Calculated properties

## Co3Al2Ge2 (Immm), +1% biaxial strain in the (100) plane
GGA-PBEsol results
min. optical phonon freq. at Γ (imag. as negative): 103.1 cm⁻¹

## AgB (P-3m1), on the lattice of PtB
TM results
average DOS within approximately ±0.2 eV of the Fermi level: 0.381 states/eV per atom
⟨vF⟩: 6.962 10⁵ m/s